First-principles data

Within r2SCAN, HfZr2As3 [Immm] is found to have a V/N of 20.1 Å³/atom.